Simulation summary

GGA-PBEsol gives ordered Mg0.75Zn0.25O (space group C2/m) a volume of 9.4 Å³/atom.

GGA-PBEsol predicts that the (010) surface of Sb4Se3Te3 (space group C2/m) (4.1 Å film) has a mean distance to the nearest neighbour of 2.642 Å, a distance between the film's outermost nuclei of 4.308 Å and a shortest distance between two atoms of 2.548 Å.